According to DFT (r2SCAN), MgRu2Ge2 (I4/mmm, No. 139) has a resistivity times mean free path, ρλ (along c) of 79.22 10⁻¹⁶ Ω m².